Compound; Case; Method; Remark; Result
BH2OC(CH3)(CHC(CH3)(O))(ads) on Ir(100); -; r2SCAN+rVV10//rev-vdW-DF2; "the same calculation in rev-vdW-DF2 missed its lab check; a bond is so stretched that an adsorbate may be little more than its pieces; a lower, chelated state may have been missed; some starts fell apart, so it may be short-lived"; "adsorption energy, with more negative values meaning stronger binding -2.93 eV; formation energy relative to BH3(g), H2O(g), CH4(g) and H2(g) 1.32 eV"
HCHO adsorbed on Ru(0001) precovered with 2,3-dimethylbutadiene at 1.3 molecules per nm²; 1.59 nm² cell, dmbd: 2,3-dimethylbutadiene; r2SCAN+rVV10//rev-vdW-DF2; the same calculation in rev-vdW-DF2 missed its lab check on clean surfaces; adsorption energy, with more negative values meaning stronger binding -1.69 eV
EtOH adsorbed on fluorinated MgO(111), with 13.1 bridging F per nm²; coverage 1.09 × 10¹⁴ cm⁻², molecular state; rev-vdW-DF2//r2SCAN+rVV10; not checked against measurements; Ead (negative values indicate attraction to the surface) -0.20 eV
atomic Cl adsorbed on Co/Si-terminated CoSi(100) precovered with 0.6 iPr-dad per nm²; 1.56 nm² cell, iPr-dad: 1,4-diisopropyl-1,4-diazabutadiene; RPBE//rev-vdW-DF2; the same calculation in rev-vdW-DF2 missed its lab check on clean surfaces; adsorption energy, with more negative values meaning stronger binding -3.03 eV